Formula & Case & Functional & Remark & Result \\
\hline
InGaZnO4 (amorphous, quench rate = 3 K/ps) & Zn atom (bonded to 4 O at 1.89 to 2.07 Å), defect-free, quenched sample 2 & LAK on r2SCAN geometries & such values missed their lab check; a learned potential made the glass & ⁶⁷Zn C_Q -23.0 MHz \\
α-quartz SiO2(10-10) with 7.6 vicinal silanols per nm² & etch step (*O)3Si(OH) + HCl(g) → (*O)3SiCl + H2O(g) (HCl replacing OH), 1.31 nm² cell & r2SCAN+rVV10 & charges from the smooth valence density & QTAIM charge of the reacting Si atom in the transition state 3.16 e; QTAIM charge of the reacting O atom in the transition state -1.36 e; QTAIM charge of the reacting Cl atom in the transition state -0.74 e; QTAIM charge of the reacting H atom in the transition state 0.66 e \\
monoclinic HfO2(-111) hydroxylated to 2.3 bridged and 2.3 terminal OH groups/nm² & surface Hf atom (bonded to 6 O, and to C of the adsorbate; 1.6 Å below the adsorbate-free surface's top heavy atom) beside intact adsorbed AlEt3, coverage 0.76 per nm² & r2SCAN ΔSCF on r2SCAN+rVV10 geometries & its lab check passed, but had no case like this; a bond of the surface opens; less sure for a transition metal in a compound & Hf 4f7/2 core-level shift with respect to the substrate line 0.03 eV; Hf 4f7/2 core-level shift excluding final-state screening, relative to the same line of the substrate 0.06 eV; final-state (screening) contribution to the Hf 4f7/2 binding energy shift from the substrate line -0.03 eV \\